wurtzite MgO (space group P63mc); r²SCAN+rVV10; mass per unit volume: 2.86 g cm⁻³; cohesive energy per atom: 5.22 eV per atom; vs measured: MgO (Fm-3m): cohesive energy 1000 kJ/mol, or 5.182 eV per atom (not a direct heat of vaporisation); MgO (magnesia, Fm-3m): density 3.58 g/cm³
FePd3B (space group Pm-3m); DFT-r2SCAN; mass per unit volume: 9.18 g cm⁻³; formation energy with respect to competing phases: 268 meV/atom; cohesive energy per atom: 4.60 eV per atom; total density of states (TDOS) at E<sub>F</sub>: 0.81 per eV per atom
Mn4NiRhAlGe (space group Pmm2); DFT-r2SCAN; mass per unit volume: 7.43 g cm⁻³; formation energy with respect to competing phases: 73 meV/atom; cohesive energy per atom: 4.18 eV per atom; total density of states (TDOS) at E<sub>F</sub>: 0.56 per eV per atom
Sr<sub>2</sub>HI<sub>2</sub> (space group P-4m2, #115); rev-vdW-DF2; mass per unit volume: 4.70 g cm⁻³; formation energy with respect to competing phases: 55 meV/atom